Crystal; Space group; System; Method; Remark; Formation energy [eV]
Zr2CN; P4/mmm; neutral Zr vacancy (next to 4 C and 2 N), 32-atom cell, from the pure elements; r²SCAN+SOC; doubtful: it includes the strain energy of another functional's geometry; 6.35
GeSi2; P3m1; neutral germanium-site vacancy (next to 4 Ge), supercell of 36 atoms, under germanium-rich conditions; GGA-PBE; doubtful: it includes the strain energy of another functional's geometry; 1.42
ReWO6; Cmmm; neutral oxygen-site vacancy (site 2 of 6), 24-atom simulation cell, with respect to the elemental phases; r²SCAN; -; 4.18
AgCuBr2; P-4m2; neutral silver on the copper site, 32-atom simulation cell, with respect to the elemental phases; r²SCAN; -; -0.18
AlInO3; P63/mmc; neutral aluminum-site vacancy, 30-atom simulation cell, with respect to the elemental phases; SevenNet-l3i5 (machine-learned potential); -; 11.10
SnZrHf2O8; Fmm2; neutral oxygen-site vacancy (3-fold site), 24-atom simulation cell, with respect to the elemental phases; MACE-MPA-0 (machine-learned potential); doubtful: a label or description may not fit the structure that was computed; 3.38
Ti2Y2GeSi; P4mm; neutral titanium on the yttrium site (next to 1 Ge, 4 Si and 4 Ti), 24-atom simulation cell, with respect to the elemental phases; rSCAN; doubtful: it includes the strain energy of another functional's geometry; 0.36
Ru; -; neutral vacancy, 36-atom simulation cell, with respect to the elemental phases; r²SCAN; -; 2.86
GaGe2SbTe5; P3m1; neutral fluorine at an interstitial site, 36-atom simulation cell, with respect to the elemental phases; PET-MAD-S 1.6 (machine-learned potential); doubtful: it includes the strain energy of another functional's geometry; -2.97
GaIn3As4; P1; neutral arsenic on the indium site (site 3 of 3), 32-atom simulation cell, with respect to the elemental phases; SevenNet-0 (machine-learned potential); -; 1.02
LiNbO3-type TaLiO3; -; neutral interstitial oxygen, 40-atom simulation cell, with respect to the elemental phases; GGA-PBE; -; 1.81
SnZnAs2; R3m; neutral zinc-site vacancy, 28-atom simulation cell, with respect to the elemental phases; r²SCAN; -; 2.47
Ag3Ca3PAs2; P3; neutral calcium-site vacancy, 27-atom simulation cell, with respect to the elemental phases; PBE+D3; doubtful: it includes the strain energy of another functional's geometry; 3.96
Ti2Zr3Si3; P63/mcm; neutral boron at an interstitial site, 32-atom simulation cell, with respect to the elemental phases; PET-OMAD-S (machine-learned potential); -; -0.91
In2GaSb3; P3m1; neutral Ga-on-In antisite (site 2 of 2), under +2% of biaxial strain in the (0001) plane ({111} on the underlying cubic axes), 24-atom cell, from the pure elements; GGA-PBEsol; -; 0.02
PtNiGeSi; Pm; neutral Ge vacancy (8-fold site), 32-atom cell, from the pure elements; MACE-MPA-0 (machine-learned potential); -; 1.07